DFT results

Compound & Space group & Theory & E_form [eV per atom] & expt. \\
\hline
trigonal SrInGeH & P3m1 & r²SCAN+rVV10 & -0.52 & - \\
Ca2Pd6BH & Fm-3m & DFT (r2SCAN) & -0.64 & - \\
tetragonal LiYO2 & I41/amd & rev-vdW-DF2 & -3.09 & - \\
cubic BaZrO3 & Pm-3m & r²SCAN+rVV10 & -3.67 & formation enthalpy = -1769 kJ/mol (cubic, 298 K) \\